ZnHg2SSe2 [P3m1], at 6 GPa by GGA-PBEsol → volume 19.2 Å3/atom
AsSe<sub>2</sub> [P-3m1] by GGA-PBEsol → volume 21.1 Å3/atom
SrHfS<sub>3</sub> (strontium hafnium sulfide) [R-3] by MACE-MPA-0 (machine-learned potential) → volume 25.7 Å3/atom
Sr3Sc2TiO9 [P-3m1] by GGA-PBEsol → volume 13.0 Å3/atom
C<sub>2</sub>H<sub>18</sub>ZnN<sub>2</sub>O<sub>12</sub>S<sub>2</sub> [P-1], pressure: 1 GPa by rVV10 → volume 8.3 Å3/atom
ordered ZnS<sub>0.5</sub>Se<sub>0.5</sub> [R3m], pressure: 1.5 GPa by PET-MAD-S 1.6 (machine-learned potential) → volume 20.7 Å3/atom
Sc<sub>2</sub>FeVO<sub>6</sub> [R3] by HSE06 → volume 10.8 Å3/atom
ordered InSb<sub>0.5</sub>As<sub>0.5</sub> [P-4m2] by LDA → volume 30.6 Å3/atom